Computed values

Sb_Pd in Pd (1-in-27 replacement) was studied in r2SCAN+SOC (remark: doubtful: it includes the strain energy of another functional's geometry), where its substitution energy equals -2.07 eV.